First-principles data

Task: estimate the r2SCAN meta-GGA result for a symmetric Σ5 [001] tilt grain boundary on the (310) plane of CsCl-type RuAl containing Ti in place of Al (3.55 solutes per nm² of boundary) (remark: the solute's site lies off the boundary plane).
Answer: shortest Ti-Ru distance 2.56 Å, shortest Ti-Al distance 2.84 Å, shortest Ti-Ti distance 2.98 Å, Bader charge of the Ti solute 1.48 e and expansion normal to the boundary, relative to the clean one 0.05 Å